{"compound": "α-cristobalite SiO2(101) with 4.9 single silanols per nm²", "system": "F atom (in C5HCuF6O2; bonded to C; one of 6 alike) of the adsorbed product of the step O-H* + Cu(hfac)2 → O-Cu(hfac)* + Hhfac, coverage 0.61 per nm²", "method": "r2SCAN ΔSCF on r2SCAN+rVV10 geometries", "remark": "not checked against measurements; the product may have lower forms", "F 1s core-electron binding energy shift (ΔCEBE) relative to F bound to H in an isolated HF molecule [eV]": -0.09, "initial-state contribution to the F 1s core-level shift relative to F bonded to H in gas-phase HF [eV]": 2.06, "final-state contribution to the F 1s core-level shift relative to F bonded to H in gas-phase HF [eV]": -2.15}